formula & case & method & remark & result \\
\hline
gaseous SbCl3(py) & name: trichloro(pyridine)antimony & PBE0-D3(BJ)//ωB97X-D3(BJ) & not checked against measurements & IE_v 9.16 eV; AIE 8.47 eV; EA_vert 0.40 eV; electron affinity (adiabatic, anion in loosely held pieces) 1.68 eV; E(neutral) − E(anion) at the optimised anion geometry (weakly bound fragments) 3.73 eV \\
gaseous CoF(iPr-amd) & name: (N,N'-diisopropylacetamidinato)fluorocobalt & ωB97M-V//ωB97X-D3(BJ) & not checked against measurements; not a one-electron transition, so may not be a spectrum's first strong band & IE_v 7.75 eV \\